Compound & System & Functional & Remark & Result \\
\hline
amorphous HfO$_{2}$ with a starting OH coverage of 6.7 nm⁻² and an adsorbed HCl loading of 3.3 nm⁻² & reaction HCl(g) → HCl(surface, split or whole), 1.20 nm² cell & rev-vdW-DF2//r2SCAN+rVV10 & not checked against measurements; a rebuilt layer, which a real surface needn't reach; one patch of a glass that a learned potential made & average reaction energy from zero to this coverage -1.29 eV; mean energy of reaction for raising the coverage from 1.7 per nm² to this value -1.21 eV \\
N/Al(111) with 3.6 N atoms nm⁻² adsorbed on the originally clean surface & reaction NH3(g) → N(surface) + 3/2 H2(g), 0.83 nm² cell & RPBE//r2SCAN+rVV10 & r2SCAN+rVV10 missed its lab check; a rebuilt layer, which a real surface needn't reach & average reaction energy from zero to this coverage -0.23 eV \\
S/Cu(111) with 18.2 S atoms nm⁻² adsorbed on the originally clean surface & reaction H2S(g) → S(surface) + H2(g), 0.66 nm² cell & rev-vdW-DF2//r2SCAN+rVV10 & r2SCAN+rVV10 missed its lab check; a rebuilt layer, which a real surface needn't reach & average reaction energy from zero to this coverage -0.60 eV \\
initially unpassivated, dimerized silicon (100) in the buckled p(2×2) structure, after adsorbing 3.4 fluorine atoms per nm² & reaction HF(g) → F(surface) + 1/2 H2(g), 1.18 nm² cell & r2SCAN+rVV10 & this method missed its lab check on metals & average reaction energy from zero to this coverage -2.06 eV \\